DFT results

phonons alone in r2SCAN, at 300 K gives WC-type ruthenium monoboride (spin-orbit: if heavy) an intrinsic (phonon-limited) resistivity ρ_e-ph at room temperature (r²SCAN plus SOC correction, if any) of 6.58 μΩ·cm and an electron mean free path λ at room temperature (r2SCAN, with any SOC correction) of 16.7 nm.
the Boltzmann equation for a metal (on r2SCAN's electron-phonon coupling, with PBEsol's spin-orbit correction) predicts that Ta2Mo4C3N3 (Pmm2) (spin-orbit: if heavy) has an intrinsic (phonon-limited) resistivity ρ_e-ph at room temperature (r²SCAN plus SOC correction, if any) of 13.67 μΩ·cm, a phonon-limited resistivity at room temperature along the most conductive direction (r2SCAN, with any spin-orbit correction) of 8.97 μΩ·cm, a resistivity anisotropy ρ_max/ρ_min (r2SCAN, with any spin-orbit correction) of 6.21, an electron mean free path λ at room temperature (r2SCAN, with any SOC correction) of 25.9 nm, a Drude relaxation time at room temperature (r2SCAN, with any spin-orbit correction) of 46.4 fs and a r2SCAN resistivity of a square wire of width 8 nm at room temperature, including any spin-orbit correction of 16.3 μΩ·cm.
the Boltzmann equation for a metal (on r2SCAN's electron-phonon coupling, with PBEsol's spin-orbit correction) predicts that ScHfAu₄ (P4/mmm) (spin-orbit: if heavy) has an intrinsic (phonon-limited) resistivity ρ_e-ph at room temperature (r²SCAN plus SOC correction, if any) of 19.20 μΩ·cm, an intrinsic (phonon-limited) resistivity along the easy transport direction at room temperature of 13.32 μΩ·cm, a resistivity anisotropy ρ_max/ρ_min of 12.33, an electron mean free path λ at room temperature (r2SCAN, with any SOC correction) of 13.2 nm, a Drude relaxation time at room temperature (r2SCAN, with any spin-orbit correction) of 19.8 fs and a r2SCAN resistivity of a square wire of width 8 nm at room temperature, including any spin-orbit correction of 24.8 μΩ·cm.
phonons alone in r2SCAN, at 300 K gives Mg₃Al₂B₈O (R3̄m) (spin-orbit: if heavy) an intrinsic (phonon-limited) resistivity ρ_e-ph at room temperature (r²SCAN plus SOC correction, if any) of 5.37 μΩ·cm and an electron mean free path λ at room temperature (r2SCAN, with any SOC correction) of 63.3 nm.
the Boltzmann equation for a metal (on r2SCAN's electron-phonon coupling, with PBEsol's spin-orbit correction) gives AcMg₂Al₂ (I4/mmm) (spin-orbit: if heavy) an intrinsic (phonon-limited) resistivity ρ_e-ph at room temperature (r²SCAN plus SOC correction, if any) of 17.98 μΩ·cm, a phonon-limited resistivity at room temperature along the most conductive direction (r2SCAN, with any spin-orbit correction) of 16.30 μΩ·cm, a resistivity anisotropy ρ_max/ρ_min (r2SCAN, with any spin-orbit correction) of 1.39, an electron mean free path λ at room temperature (r2SCAN, with any SOC correction) of 13.9 nm, a Drude relaxation time at room temperature (r2SCAN, with any spin-orbit correction) of 18.1 fs and a r2SCAN resistivity of a square wire of width 8 nm at room temperature, including any spin-orbit correction of 45.1 μΩ·cm.
the Boltzmann equation for a metal (on r2SCAN's electron-phonon coupling, with PBEsol's spin-orbit correction) gives ZrPd₂Pt (Cmcm) (spin-orbit: if heavy) an intrinsic (phonon-limited) resistivity ρ_e-ph at room temperature (r²SCAN plus SOC correction, if any) of 17.47 μΩ·cm, a phonon-limited resistivity at room temperature along the most conductive direction (r2SCAN, with any spin-orbit correction) of 13.96 μΩ·cm, a resistivity anisotropy ρ_max/ρ_min (r2SCAN, with any spin-orbit correction) of 1.65, an electron mean free path λ (300 K) of 23.1 nm, a Drude relaxation time at room temperature (r2SCAN, with any spin-orbit correction) of 29.0 fs and a r2SCAN resistivity of a square wire of width 8 nm at room temperature, including any spin-orbit correction of 34.3 μΩ·cm.
phonons alone in r2SCAN, at 300 K predicts that Y3Ga4Se (R-3m) (spin-orbit: if heavy) has an intrinsic (phonon-limited) resistivity ρ_e-ph at room temperature (r²SCAN plus SOC correction, if any) of 34.03 μΩ·cm and an electron mean free path λ at room temperature (r2SCAN, with any SOC correction) of 8.0 nm.
the Boltzmann equation for a metal (on r2SCAN's electron-phonon coupling, with PBEsol's spin-orbit correction) gives Mg₂PtAg (Fm3̄m) (spin-orbit: if heavy) an intrinsic (phonon-limited) resistivity ρ_e-ph at room temperature (r²SCAN plus SOC correction, if any) of 5.37 μΩ·cm, a phonon-limited resistivity at room temperature along the most conductive direction (r2SCAN, with any spin-orbit correction) of 5.37 μΩ·cm, a resistivity anisotropy ρ_max/ρ_min (r2SCAN, with any spin-orbit correction) of 1.00, an electron mean free path λ at room temperature (r2SCAN, with any SOC correction) of 20.3 nm, a Drude transport lifetime τ_tr at room temperature of 16.5 fs and a r2SCAN resistivity of a square wire of width 8 nm at room temperature, including any spin-orbit correction of 17.5 μΩ·cm.
the Boltzmann equation for a metal (on r2SCAN's electron-phonon coupling, with PBEsol's spin-orbit correction) predicts that Pt4AsTe2 (R3m) (spin-orbit: if heavy) has an intrinsic (phonon-limited) resistivity ρ_e-ph at room temperature (r²SCAN plus SOC correction, if any) of 28.32 μΩ·cm, an intrinsic (phonon-limited) resistivity along the easy transport direction at room temperature of 19.48 μΩ·cm, a resistivity anisotropy ρ_max/ρ_min of 15.74, an electron mean free path λ at room temperature (r2SCAN, with any SOC correction) of 6.2 nm, a Drude relaxation time at room temperature (r2SCAN, with any spin-orbit correction) of 10.2 fs and a r2SCAN resistivity of a square wire of width 8 nm at room temperature, including any spin-orbit correction of 29.8 μΩ·cm.
the Boltzmann equation for a metal (on r2SCAN's electron-phonon coupling, with PBEsol's spin-orbit correction) gives Rb₃Au₃Zn₄ (P3̄m1) (spin-orbit: if heavy) (remark: relaxed again to a volume 8% larger than its try's) an intrinsic (phonon-limited) resistivity ρ_e-ph at room temperature (r²SCAN plus SOC correction, if any) of 24.12 μΩ·cm and an electron mean free path λ at room temperature (r2SCAN, with any SOC correction) of 10.6 nm.
phonons alone in r2SCAN, at 300 K predicts that nickel cobalt sulfide (Fd3̄m) (spin-orbit: if heavy) has an intrinsic (phonon-limited) resistivity ρ_e-ph at room temperature (r²SCAN plus SOC correction, if any) of 45.31 μΩ·cm and an electron mean free path λ at room temperature (r2SCAN, with any SOC correction) of 6.0 nm.
the Boltzmann equation for a metal (on r2SCAN's electron-phonon coupling, with PBEsol's spin-orbit correction) gives LuPd2Ag2 (Cmmm) (spin-orbit: if heavy) an intrinsic (phonon-limited) resistivity ρ_e-ph at room temperature (r²SCAN plus SOC correction, if any) of 6.92 μΩ·cm, an intrinsic (phonon-limited) resistivity along the easy transport direction at room temperature of 4.72 μΩ·cm, a resistivity anisotropy ρ_max/ρ_min of 2.30, an electron mean free path λ at room temperature (r2SCAN, with any SOC correction) of 41.5 nm, a Drude relaxation time at room temperature (r2SCAN, with any spin-orbit correction) of 46.6 fs and a r2SCAN resistivity of a square wire of width 8 nm at room temperature, including any spin-orbit correction of 16.2 μΩ·cm.
the Boltzmann equation for a metal (on r2SCAN's electron-phonon coupling, with PBEsol's spin-orbit correction) gives hafnium nitride (P6₃/mmc) (spin-orbit: if heavy) an intrinsic (phonon-limited) resistivity ρ_e-ph at room temperature (r²SCAN plus SOC correction, if any) of 32.64 μΩ·cm, an intrinsic (phonon-limited) resistivity along the easy transport direction at room temperature of 20.51 μΩ·cm, a resistivity anisotropy ρ_max/ρ_min of 2.26, an electron mean free path λ at room temperature (r2SCAN, with any SOC correction) of 15.3 nm, a Drude relaxation time at room temperature (r2SCAN, with any spin-orbit correction) of 24.2 fs and a r2SCAN resistivity of a square wire of width 8 nm at room temperature, including any spin-orbit correction of 39.4 μΩ·cm.
the Boltzmann equation for a metal (on r2SCAN's electron-phonon coupling, with PBEsol's spin-orbit correction) gives OsIr₇Al₈ (Pm3̄m) (spin-orbit: if heavy) an intrinsic (phonon-limited) resistivity ρ_e-ph at room temperature (r²SCAN plus SOC correction, if any) of 2.30 μΩ·cm, a phonon-limited resistivity at room temperature along the most conductive direction (r2SCAN, with any spin-orbit correction) of 2.30 μΩ·cm, a resistivity anisotropy ρ_max/ρ_min (r2SCAN, with any spin-orbit correction) of 1.00, an electron mean free path λ at room temperature (r2SCAN, with any SOC correction) of 133.0 nm, a Drude relaxation time at room temperature (r2SCAN, with any spin-orbit correction) of 113.1 fs and a r2SCAN resistivity of a square wire of width 8 nm at room temperature, including any spin-orbit correction of 35.6 μΩ·cm.
phonons alone in r2SCAN, at 300 K predicts that Zr3GeN (Cmcm) (spin-orbit: if heavy) has an intrinsic (phonon-limited) resistivity ρ_e-ph at room temperature (r²SCAN plus SOC correction, if any) of 36.78 μΩ·cm and an electron mean free path λ at room temperature (r2SCAN, with any SOC correction) of 5.6 nm.
the Boltzmann equation for a metal (on r2SCAN's electron-phonon coupling, with PBEsol's spin-orbit correction) predicts that Mo₂OsAl₄B₂ (Cmmm) (spin-orbit: if heavy) has an intrinsic (phonon-limited) resistivity ρ_e-ph at room temperature (r²SCAN plus SOC correction, if any) of 39.10 μΩ·cm, an intrinsic (phonon-limited) resistivity along the easy transport direction at room temperature of 22.06 μΩ·cm, a resistivity anisotropy ρ_max/ρ_min of 11.28, an electron mean free path λ at room temperature (r2SCAN, with any SOC correction) of 10.8 nm, a Drude relaxation time at room temperature (r2SCAN, with any spin-orbit correction) of 21.5 fs and a r2SCAN resistivity of a square wire of width 8 nm at room temperature, including any spin-orbit correction of 38.6 μΩ·cm.
phonons alone in r2SCAN, at 300 K predicts that ordered ScIn₀.₅Al₂.₅ (P4/mmm) (spin-orbit: if heavy) has an intrinsic (phonon-limited) resistivity ρ_e-ph at room temperature (r²SCAN plus SOC correction, if any) of 8.21 μΩ·cm and an electron mean free path λ at room temperature (r2SCAN, with any SOC correction) of 18.6 nm.
the Boltzmann equation for a metal (on r2SCAN's electron-phonon coupling, with PBEsol's spin-orbit correction) gives ordered CuTe₀.₂₅S₀.₇₅ (I4̄2m) (spin-orbit: if heavy) an intrinsic (phonon-limited) resistivity ρ_e-ph at room temperature (r²SCAN plus SOC correction, if any) of 43.10 μΩ·cm, a phonon-limited resistivity at room temperature along the most conductive direction (r2SCAN, with any spin-orbit correction) of 42.45 μΩ·cm, a resistivity anisotropy ρ_max/ρ_min (r2SCAN, with any spin-orbit correction) of 1.02, an electron mean free path λ at room temperature (r2SCAN, with any SOC correction) of 5.4 nm, a Drude transport lifetime τ_tr at room temperature of 9.3 fs and a r2SCAN resistivity of a square wire of width 8 nm at room temperature, including any spin-orbit correction of 70.7 μΩ·cm.
the Boltzmann equation for a metal (on r2SCAN's electron-phonon coupling, with PBEsol's spin-orbit correction) predicts that K₂AgAu₂ (Immm) (spin-orbit: if heavy) has an intrinsic (phonon-limited) resistivity ρ_e-ph at room temperature (r²SCAN plus SOC correction, if any) of 12.40 μΩ·cm, a phonon-limited resistivity at room temperature along the most conductive direction (r2SCAN, with any spin-orbit correction) of 6.98 μΩ·cm, a resistivity anisotropy ρ_max/ρ_min (r2SCAN, with any spin-orbit correction) of 6.18, an electron mean free path λ at room temperature (r2SCAN, with any SOC correction) of 19.4 nm, a Drude relaxation time at room temperature (r2SCAN, with any spin-orbit correction) of 20.6 fs and a r2SCAN resistivity of a square wire of width 8 nm at room temperature, including any spin-orbit correction of 14.4 μΩ·cm.
phonons alone in r2SCAN, at 300 K predicts that Nb₃TcSi₈ (P4/mmm) (spin-orbit: if heavy) has an intrinsic (phonon-limited) resistivity ρ_e-ph at room temperature (r²SCAN plus SOC correction, if any) of 18.01 μΩ·cm and an electron mean free path λ at room temperature (r2SCAN, with any SOC correction) of 12.6 nm.
the Boltzmann equation for a metal (on r2SCAN's electron-phonon coupling, with PBEsol's spin-orbit correction) predicts that Na₂LuS₂ (P3̄m1) (spin-orbit: if heavy) has an intrinsic (phonon-limited) resistivity ρ_e-ph at room temperature (r²SCAN plus SOC correction, if any) of 26.19 μΩ·cm, an intrinsic (phonon-limited) resistivity along the easy transport direction at room temperature of 17.52 μΩ·cm, a resistivity anisotropy ρ_max/ρ_min of 148.57, an electron mean free path λ at room temperature (r2SCAN, with any SOC correction) of 21.4 nm, a Drude relaxation time at room temperature (r2SCAN, with any spin-orbit correction) of 31.3 fs and a r2SCAN resistivity of a square wire of width 8 nm at room temperature, including any spin-orbit correction of 41.5 μΩ·cm.
the Boltzmann equation for a metal (on r2SCAN's electron-phonon coupling, with PBEsol's spin-orbit correction) predicts that Sc₂AsTe (R3̄m) (spin-orbit: if heavy) has an intrinsic (phonon-limited) resistivity ρ_e-ph at room temperature (r²SCAN plus SOC correction, if any) of 28.32 μΩ·cm, an intrinsic (phonon-limited) resistivity along the easy transport direction at room temperature of 19.39 μΩ·cm, a resistivity anisotropy ρ_max/ρ_min of 18.51, an electron mean free path λ at room temperature (r2SCAN, with any SOC correction) of 7.1 nm, a Drude relaxation time at room temperature (r2SCAN, with any spin-orbit correction) of 16.3 fs and a r2SCAN resistivity of a square wire of width 8 nm at room temperature, including any spin-orbit correction of 29.9 μΩ·cm.
phonons alone in r2SCAN, at 300 K gives CaNiH₃ (Pm3̄m) (spin-orbit: if heavy) an intrinsic (phonon-limited) resistivity ρ_e-ph at room temperature (r²SCAN plus SOC correction, if any) of 2.64 μΩ·cm and an electron mean free path λ at room temperature (r2SCAN, with any SOC correction) of 57.9 nm.
phonons alone in r2SCAN, at 300 K gives Ti₃C₂S (P6₃/mmc) (spin-orbit: if heavy) an intrinsic (phonon-limited) resistivity ρ_e-ph at room temperature (r²SCAN plus SOC correction, if any) of 21.17 μΩ·cm and an electron mean free path λ at room temperature (r2SCAN, with any SOC correction) of 16.1 nm.